## Rh3Bi2Se2 (C2/m), P substituting for Se, 12.5% P
GGA-PBEsol results
density of states within about 0.4 eV of the Fermi level: 0.493 states/eV per atom

## Ti2WAl (Fm-3m)
GGA-PBEsol results
density of states within about 0.4 eV of the Fermi level: 0.674 states/eV per atom

## PdAuIn (R-3m), (11-20) face, 4.4 Å film
r²SCAN results
mean distance to the nearest neighbour: 2.694 Å
distance between the film's outermost nuclei: 2.895 Å
shortest distance between two atoms: 2.656 Å

## HgBi2 (P-3m1)
LDA results
density of states within about 0.2 eV of the Fermi level: 0.307 states/eV per atom

## Hf3TaS2Se6 (P2/m)
HISS+SOC results
calculated band gap: 0.0 eV

## PuOs2Si2 (I4/mmm), (100) surface, 4.1 Å film
TM results
remark: doubtful
net moment: 0.8 μB per atom

## Mg4IrCu2, (0001) thin film, about 14 Å thick (on the ordered crystal's own axes), with Cd for the outermost Mg
v2-sregTM results
density of states within about 0.2 eV of the Fermi level: 0.543 states/eV per atom

## MnNiSe2 (P-3m1)
r²SCAN results
remark: doubtful
density of states within about 0.2 eV of the Fermi level: 0.483 states/eV per atom

## InAl2NAs2 (P3m1), (11-20) face, 7.7 Å film
r²SCAN results
mean distance to the nearest neighbour: 2.168 Å
distance between the film's outermost nuclei: 6.606 Å
shortest distance between two atoms: 1.785 Å

## Cs2SrMnBr6 (P-3m1), neutral Li interstitial, 30-atom cell
N12 results
net spin moment of the cell: 14 μB
largest spin moment on one atom: 4.279 μB

## Ba2MgBi2 (Cmc2_1), (110) face, 19.2 Å film
r2SCAN+SOC results
remark: doubtful: it includes the strain energy of another functional's geometry
surface energy: 0.7 J/m²

## GdPt2Ge2 (P4/nmm)
GGA-PBEsol results
density of states within about 0.2 eV of the Fermi level: 0.617 states/eV per atom
spin polarisation near the Fermi level: -18.78 %
largest spin moment on one atom: 6.994 μB

## BeInAlSe4 (I-4), neutral Al_{In}, 56-atom cell, from the pure elements
TM results
remark: doubtful: it includes the strain energy of another functional's geometry
defect formation energy: -0.6 eV

## BaCdS2 (Pnma), (001) face, 13.8 Å film
HISS results
remark: doubtful: it includes the strain energy of another functional's geometry
surface energy: 0.5 J/m²

## SrZnGa2Sn (Imm2), (100) face, 8.9 Å film
HSE results
remark: doubtful: it includes the strain energy of another functional's geometry
surface energy: 0.6 J/m²

## In5PAs4 (Imm2)
HSE results
calculated smallest direct gap: 0.578 eV

## Ru5CoAl6 (P4/mmm), neutral Co_{Ru} (site 2 of 3), 24-atom cell
r²SCAN results
mean outward shift of the defect site's first shell of neighbours: -0.022 Å
largest shift of a host atom: 0.030 Å

## Ta2NbTe4 (Pm)
OFR2 results
remark: doubtful: it includes the strain energy of another functional's geometry
energy of mixing from Nb3Te4 and Ta3Te4 in the P63/m structure: -1.635 meV/atom

## ScBiO3 (P2_1/c), (001) face, 3.8 Å film
HSE results
surface energy: 0.4 J/m²

## Cd3Zn2Se3Te2 (P1), As substituting for Se (next to 4 Cd), 1 in 9
r²SCAN results
lattice constant a: 4.297 Å
lattice constant b: 6.105 Å
lattice constant c: 11.49 Å
mean distance from the doped site to its 4 nearest neighbours: 2.571 Å
change in volume per atom: -0.232 %

## Ca3Cu2Zn2Sb4 (P-3m1), Cd_{Zn}, 1 in 6
HSEsol results
remark: doubtful: the average over energy may be far from the value at the Fermi level itself, and can even change the other way
density of states within about 0.4 eV of the Fermi level: 0.028 states/eV per atom

## ScNbCo2 (P4/mmm), (110) face, 4.3 Å film
PBEsol+DMFT results
largest lasting moment of a d shell in the paramagnet: 0.129 μB
largest instantaneous moment of a d shell: 1.768 μB
mass enhancement of the quasiparticles: 1.223

## Ti3Nb2Al2 (R-3m), (0001) face, 20.0 Å film
r²SCAN results
work function: 3.1 eV

## MgLa2IrO6, (010) film, about 8 Å thick
r²SCAN results
largest spin moment on one atom: 0.616 μB

## WP2 (C2/m), Cl substituting for P (8-fold site), 12.5% Cl
HLE17 results
density of states within about 0.4 eV of the Fermi level: 0.370 states/eV per atom

## VMoNbS6 (Cm), nanosheet, 1 layer
optB88-vdW results
remark: doubtful: it includes the strain energy of another functional's geometry
energy of formation: -1.0 eV per atom

## CoPd2 (Immm), (001) face, 12.1 Å film
GGA-PBEsol results
net moment: 0.9 μB per atom

## KRhF6 (R-3m), (11-20) face, 11.3 Å film
HSE results
calculated band gap: 1.6 eV

## GaBN2 (P3m1), (11-20) face, 5.7 Å film
r²SCAN results
ionization potential: 5.4 eV

## chalcopyrite ZnGeP2 (I-42d), Ni substituting for Zn, 1 in 8
r2SCAN+rVV10 results
substitution energy: 0.8 eV

## Mg4Ga2N (I4_1/amd)
HSE results
density of states within about 0.4 eV of the Fermi level: 0.132 states/eV per atom

## TiSn2S6 (P-31m), nanosheet, 1 layer
v2-sregTM results
calculated smallest direct gap: 0.854 eV